Computed values

| crystal | symmetry | case | observed | functional | remark | result |
|---|---|---|---|---|---|---|
| double perovskite Sr₂InNbO₆ | P2₁/c | Zr(Nb) defect, 1 in 4 | - | r2SCAN+D3(BJ)-ATM | doubtful: it includes the strain energy of another functional's geometry | energy of substitution 1.14 eV |
| Rh₂Si(100) surface | Pnma | 10.7 Å film | - | HSEsol | - | work function 4.49 eV |
| ordered Si₀.₅Ge₀.₅ | P2₁/m | Bi(Si) defect (next to 1 Ge and 3 Si), 1 in 16 | Si0.5Ge0.5 (alloy, amorphous): optical gap = 1.45 eV (film, hydrogenated a-Si,Ge:H, about 50 at.% Ge, glow discharge, Tauc plot) | revTPSS | - | calculated maximum gap around the Fermi energy 0.209 eV; calculated E_LUMO − E_HOMO 0.000 eV |
| In₂Ga₂S₃Se₃ | R3 | - | - | N12 | - | elastic stiffness c11 102.5 GPa; elastic stiffness c12 72.46 GPa; elastic stiffness c13 32.29 GPa; elastic stiffness c33 92.28 GPa; elastic stiffness c44 3.25 GPa |
| InAl₂As₃(100) surface | Cmc2₁ | 12.3 Å film | - | SCAN+rVV10 | - | IP 5.59 eV |
| Pb4SSeTe2 | Cm | (010) surface, 8.8 Å film | - | PBEsol | - | IP 4.66 eV |
| Ag₈CuIn₃ | P3m1 | neutral V(Ag) defect (site 6 of 8), 48-atom cell, from the pure elements | - | r2SCAN+rVV10+SOC | doubtful: it includes the strain energy of another functional's geometry | formation energy E_f 0.73 eV |
| Hf₂CoSn(010) surface | P2₁/m | 5.4 Å film | - | HSEsol+SOC | - | calculated band-gap energy 0.00 eV |
| ordered InAs₀.₈Sb₀.₂(100) surface | Imm2 | 8.7 Å film | - | r2SCAN+SOC | doubtful: it includes the strain energy of another functional's geometry | specific surface energy 0.52 J/m² |
| ordered GaP₀.₈₇₅As₀.₁₂₅ | Fmm2 | In(Ga) defect (site 4 of 4), 1 in 24 | - | HSE06 | - | calculated maximum gap around the Fermi energy 2.191 eV; calculated E_LUMO − E_HOMO 2.191 eV |
| CeSbTe | P4/nmm | - | - | PBEsol+SOC | - | mean density of states in a window of roughly ±0.2 eV centred on EF 2.815 states/eV per atom; max. atomic spin moment ms 0.494 Bohr magnetons; maximum absolute local orbital moment 0.695 Bohr magnetons |
| Au₁₃Ag₃ | Amm2 | Li(Ag) defect (next to 2 Ag and 10 Au), 1 in 6 | - | HSE06 | doubtful: it includes the strain energy of another functional's geometry | energy of substitution -1.06 eV |
| Li2PdTeO6 | R3 | neutral Te interstitial, 40-atom cell | - | HSE06 | - | calculated maximum gap around the Fermi energy 1.920 eV; calculated E_LUMO − E_HOMO 1.920 eV |
| BaTaNb₃O₆ | I4/mmm | - | - | r2SCAN | - | cell volume per atom 13.1 Å3/atom |
| BaCo₂B₂ | I4/mmm | neutral V(B) defect, 25-atom cell, from the pure elements | - | r2SCAN | - | formation energy E_f 2.55 eV |
| SrMg2Bi2 | P-1 | Ca substituting for Sr, 1 in 5 | - | TM | - | calculated E_LUMO − E_HOMO 0.108 eV |
| ordered Mg₀.₅Zn₁.₅Ga | Immm | Ca(Mg) defect, 1 in 6 | - | PBEsol | - | mean density of states in a window of roughly ±0.4 eV centred on EF 0.278 states/eV per atom |
| NbPt | - | (100)-oriented film, about 9 Å thick | - | HSE06 | - | work function 4.71 eV |
| ZrNb2N | P4/nmm | (100) surface, 6.6 Å film | - | PBEsol | - | work function 3.54 eV |
| VMn₂Co | Fm3̄m | - | - | r2SCAN | doubtful | formation energy from the elements -0.21 eV atom⁻¹ |
| Ga7As5Sb2 | Imm2 | neutral As vacancy (site 1 of 3), 28-atom cell | - | MS1 | doubtful | total spin magnetic moment of the cell 0.120 Bohr magnetons; max. atomic spin moment ms 0.017 Bohr magnetons |
| MgCd₂ZnSe₄(112̄0) surface | P3m1 | 10.5 Å film | - | HISS | - | IP 6.74 eV |
| Ca₄Zn₃In(100) surface | I4/mmm | 10.4 Å film | - | LDA | doubtful | mean density of states in a window of roughly ±0.2 eV centred on EF 0.597 states/eV per atom |
| Fe₄Co(010) surface | Fmmm | 5.9 Å film | - | optB88-vdW | - | work function 4.79 eV |